{"formula": "GaZn3Ni3Sb", "sg": "Amm2, #38", "xc": "PBEsol", "heat of formation [eV per atom]": -0.1}
{"formula": "SnGeSb2Te5", "sg": "R3m, #160", "xc": "LDA", "heat of formation [eV per atom]": -0.1}